First-principles data

Q: What does HISS give for hexagonal ZrO?
A: The near-Fermi-level density of states (DOS, window half-width ≈ 0.4 eV) is 0.022 states/eV per atom.

Q: What does LDA give for Te substituting for Br in LiBr [P42/mnm] (1 in 16)?
A: The net spin magnetisation per cell is 1 Bohr magnetons and the largest local spin magnetic moment μ_spin is 0.347 Bohr magnetons.